Calculated properties

C<sub>12</sub>H<sub>6</sub>MnN<sub>2</sub>O<sub>4</sub> (space group C2/c) by r2SCAN with spin–orbit coupling => MAE density 0.0013 MJ/m³, MAE 0.0023 meV per magnetic atom
TiVMn<sub>2</sub> (space group P4/mmm) by r2SCAN with spin–orbit coupling => MAE density 0.061 MJ/m³, MAE 0.0068 meV per magnetic atom, anisotropy field 0.71 T, magnetic hardness parameter 1.29, theoretical limit of the magnetic energy product (BH)_max 9 kJ/m³
La<sub>2</sub>FePtN (space group P4/mmm) by r2SCAN with spin–orbit coupling => MAE density 2.31 MJ/m³, MAE 1.5 meV per magnetic atom
Mg<sub>4</sub>VO<sub>5</sub> (space group I4/m) by r2SCAN with spin–orbit coupling => MAE density -0.021 MJ/m³, MAE -0.013 meV per magnetic atom